Calculated properties

With r2SCAN, we obtain for the (110) surface of MnFe3Al4 (space group P4/mmm) a work function of 4.50 eV.
Calculations on the Ca6Al2O(31-1) surface (space group C2/m) with r²SCAN+rVV10 yield a work function of 2.44 eV.